r2SCAN meta-GGA run on Dy₃NiGaSe₇ (dysprosium nickel gallium selenide) (P6₃) finished: Dy-projected mean phonon frequency = 93 cm^-1, Ni-projected mean phonon frequency = 138 cm^-1, Ga-projected mean phonon frequency = 186 cm^-1, Se-projected mean phonon frequency = 144 cm^-1
r2SCAN+U+rVV10 run on Tl₂MnF₅·H₂O (Cmcm) finished: Tl-projected mean phonon frequency = 50 cm^-1, Mn-projected mean phonon frequency = 300 cm^-1, O-projected mean phonon frequency = 355 cm^-1, H-projected mean phonon frequency = 1689 cm^-1, F-projected mean phonon frequency = 255 cm^-1